Computed values

zinc blende ZnS, bismuth atom occupying a zinc lattice site (Bi_Zn); HSE; zero-phonon energy for hole capture at a centre of charge 0 2.45 eV; reorganization energy for hole capture by the q = 0 defect 0.66 eV; mean energy of the phonons coupled to hole capture by a centre of charge 0 23 meV; lower-bound estimate of the Huang–Rhys parameter S for hole trapping in charge state 0 28.3; classical barrier ΔEb for non-radiative hole capture in the 0 charge state 1.21 eV; PL band maximum ħω_max for radiative capture of a VBM hole in charge state 0 1.79 eV
(2×1)-O on Mo(110), 0.5 ML, threefold hollow adsorption, band of the symmetric Mo-O stretch of OH bonded to three Mo (one mode per cell) at the reacting site after the step H2O → OH* + H* (H2O dissociates at a bond to H), 1.1 nm² cell; r2SCAN+rVV10 (remark: not checked against measurements; the product may have lower forms); out-of-plane IR intensity per cell 3.3 km/mol
V_As near the In0.5Ga0.5As/InP(001) interface, with the In0.5Ga0.5As pseudomorphic, 0.8 Å into the In0.5Ga0.5As from interface 1, at a site bonded to 1 Ga + 3 In; HISS (remark: one site in one model; not converged with the cell's size; the same calculation in HSE06 missed its lab check); defect effective U parameter centered on charge state -1 0.48 eV; defect effective U parameter centered on charge state -2 0.09 eV
Cu2O [Pn-3m], N on O's site next to Zn on Cu's site, charge 0, atom: Zn with 1 N at 1.83 Å and 1 O at 1.86 Å, part of the defect; r²SCAN; QTAIM atomic charge of Zn in the ground state 0.92 e
hafnon (HfSiO4), nitrogen–boron defect pair (N_O–B_Si), charge -1, spin 1/2, about Cs symmetry, nucleus: N with 1 B at 1.55 Å and 2 Hf at 2.18 to 2.24 Å, part of the defect and with the most spin; r2SCAN on HSE06 geometries (remark: in a test radical the isotropic part was over 25% off the all-electron value); ¹⁴N isotropic hyperfine coupling constant 49.7 MHz; nitrogen-14 anisotropic hyperfine parameter (A∥ − a)/2 38.8 MHz
interstitial O in amorphous In-Zn oxide (In:Zn = 1:1), mean over sites, Fermi level at the conduction band minimum, against ½O2; HSE06 (relaxed in HSE06) (remark: a learned potential made the glass; not checked against measurements, and a related check on crystals missed); E^f (q = 0) 0.85 eV
amorphous oxide with a metal composition of In:Ga:Zn = 2:3:1, O atom (bonded to 1 In and 2 Ga; to 1 In and 3 Ga without the defect; 2.76 Å from the defect) at interstitial H (charge +1; as a hydroxyl; nearest metals Ga at 2.3 Å, Ga at 2.5 Å, Ga at 2.5 Å, Ga at 2.9 Å and Zn at 3.0 Å); r²SCAN (remark: not checked against measurements; a learned potential made the glass; includes a lasting rearrangement of the glass; without the cell's charged background, about 0.2 eV higher per unit of positive charge; with the core hole its sign may differ); O 1s binding energy shift in the initial-state approximation, relative to the O mean in the pristine film 0.24 eV; O 1s binding energy shift without final-state effects, relative to the same atom in the absence of the defect -0.40 eV
Si₂Ge≡Si• defect at the SiO2/Si0.5Ge0.5(001) interface, Si0.5Ge0.5 pseudomorphic to Si, 0.8 Å into the Si0.5Ge0.5 from interface 2, total charge 0, reaction: Si-H + H2O → Si-OH + H2; RPBE (remark: one path at one site in one model; not checked against measurements); forward reaction barrier 1.11 eV; barrier height for the reverse reaction 1.31 eV; reaction energy (negative = exothermic) -0.21 eV
OSG network (SiCOH) of composition Si22C22O33H66 with as many CH3 groups as silicon atoms, one Kr atom, at one cell's lowest site, centred 2.64 Å from the nearest atom of the undisturbed glass, closest contact Kr to H 2.80 Å; rev-vdW-DF2 on r2SCAN+rVV10 geometries (remark: not checked against measurements; the glass is a bond-switching model); solution energy E_sol (gas-phase reference, negative = bound) -0.18 eV
Al-terminated θ-CuAl2(110) / 7 atomic planes of Ti-terminated rock-salt TiN(111) / Al-terminated θ-CuAl2(110) junction, listed from the bottom up, matched at 7:19:7 surface cells, strained by up to 1.8%, each crystal's close-packed rows turned from the last one's by 10° then 10°; LAK + Landauer transport (remark: the same calculation in r2SCAN missed its lab check on sharp joins of pure metals; an idealized interface; a lead's crystal is distorted beside the interface; may not be converged); area-specific resistance 4.43 fΩ m²; areal Landauer conductance 0.1801 ×10¹⁵ S/m²
amorphous oxide with a metal composition of In:Ga:Zn = 10:1:1, Zn atom (bonded to 4 O at 1.90 to 2.01 Å), defect-free, quenched sample 6; r²SCAN (remark: such values missed their lab check; a learned potential made the glass); C_Q(⁶⁷Zn) -16.4 MHz; EFG asymmetry parameter η 0.57
AlN(10-10) with 1 ML of NH2 on Al and 1 ML of H on N (1 ML = one per top-layer atom of that element), surface N atom (bonded to 2 H and Al, and to Ti of the adsorbate; 0.1 Å above the adsorbate-free surface's top heavy atom) beside the adsorbed product of the step N-H* + TiCl4 → N-TiCl3* + HCl, coverage 1.08 per nm²; PBEsol ΔSCF on r2SCAN+rVV10 geometries (remark: its lab check passed, but had no case like this; the product may have lower forms); EB(N 1s) (adsorbate-free surface E_vac = 0, calibrated to one experimental line) 402.31 eV; N 1s chemical shift referenced to the substrate's own N 1s line 1.37 eV